RhGe, (100) film, about 9 Å thick
functional: DFT (LDA)
density of states N(E) averaged over approximately EF ± 0.2 eV: 0.669 states/eV per atom